Computed values

When TiMnO3 (hexagonal, R-3) is measured, the formation enthalpy is -1359 kJ/mol (298 K). At the LDA level, TiMnO₃ (R3c, no. 161) (remark: not the ground state; doubtful: it includes the strain energy of another functional's geometry) shows an E_form of -2.51 eV atom⁻¹.
According to PBEsol, BaTi₂ZrO₆ (P4/mmm, no. 123) has an E_form of -2.92 eV atom⁻¹.
According to BLYP, K2Cd (P6/mmm) (remark: doubtful: it includes the strain energy of another functional's geometry) has an E_form of -0.03 eV atom⁻¹.
At the MACE-MPA-0 (machine-learned potential) level, Cr₂Ir₃Zn (P4/mmm, no. 123) shows an E_form of -0.21 eV atom⁻¹.
According to PBEsol, Nb₈CuNi₃Ga₁₂ (R3̄m, no. 166) has an E_form of -0.43 eV atom⁻¹.
At the LDA level, Mg₂ScHg (I4/mmm, no. 139) (remark: doubtful: it includes the strain energy of another functional's geometry) shows an E_form of -0.29 eV atom⁻¹.
According to MACE-MPA-0 (machine-learned potential), ZnAlSbSe (R3m, no. 160) has an E_form of -0.41 eV atom⁻¹.
At the rVV10 level, InAlTeSe₂ (Cm, no. 8) shows an E_form of -0.52 eV atom⁻¹.
At the PBEsol level, IrMn₂Al₃ (P4/mmm, no. 123) shows an E_form of -0.46 eV atom⁻¹.
At the revTPSS level, Rh₃Ni₂ (R3̄m, no. 166) (remark: doubtful: it includes the strain energy of another functional's geometry) shows an E_form of 0.08 eV atom⁻¹.
According to r2SCAN, Cs₂PbTe₂ (Ibam, no. 72) has an E_form of -0.98 eV atom⁻¹.
According to SevenNet-0 (machine-learned potential), V₂FeIr₉ (P4/mmm, no. 123) (remark: not the ground state) has an E_form of -0.32 eV atom⁻¹.
According to r2SCAN, Ag2TcF6 (P-3m1) has an E_form of -1.69 eV atom⁻¹.
At the r2SCAN+rVV10 level, Zr₂PdNi₃Al₂ (P3m1, no. 156) (remark: doubtful: it includes the strain energy of another functional's geometry) shows an E_form of -0.68 eV atom⁻¹.
At the rVV10 level, C2H8ClNOSn (P-1) shows an E_form of -0.21 eV atom⁻¹.
According to mBEEF, TaAu₃ (Pm3̄m, no. 221) has an E_form of 0.26 eV atom⁻¹.
According to MACE-MPA-0 (machine-learned potential), Ti4Cu3 (I4/mmm) has an E_form of -0.12 eV atom⁻¹.
At the LDA level, IrCo2Ni2Al5 (R3m) (remark: doubtful: it includes the strain energy of another functional's geometry) shows an E_form of -0.71 eV atom⁻¹.
At the SCAN level, PdSiSe (Pca2₁, no. 29) (remark: doubtful: it includes the strain energy of another functional's geometry) shows an E_form of -0.50 eV atom⁻¹.
At the r2SCAN+rVV10 level, BaCoCu2 (R-3m) shows an E_form of 0.17 eV atom⁻¹.
According to revTPSS, Hf4MnFe3 (P4/mmm) (remark: doubtful: it includes the strain energy of another functional's geometry) has an E_form of -0.30 eV atom⁻¹.
At the WC level, SrY₄Ag₅ (P4/mmm, no. 123) shows an E_form of -0.34 eV atom⁻¹.
According to BEEF-vdW, Mn₄CuC₂As (P6̄m2, no. 187) has an E_form of -0.01 eV atom⁻¹.
At the r2SCAN level, Ta₂MnAu₉ (P4/mmm, no. 123) (remark: doubtful) shows an E_form of 0.13 eV atom⁻¹.